[r2SCAN] lanthanum platinum gallium silicide LaPtGaSi (Cmcm, orthorhombic) (remark: metallic, and in good metals electrons carry most of the heat): bulk modulus divided by modulus of rigidity = 1.94, v_l = 4.60 km s⁻¹, transverse elastic wave velocity v_t = 2.55 km s⁻¹, average sound speed v_avg = 2.84 km s⁻¹, T_Debye = 308 K, lower limit of lattice thermal conductivity = 0.72 W m-1 K-1